First-principles data

tetragonal LaPdCuSn2 [No. 129] by DFT (r2SCAN) → volume per atom 22 A^3/atom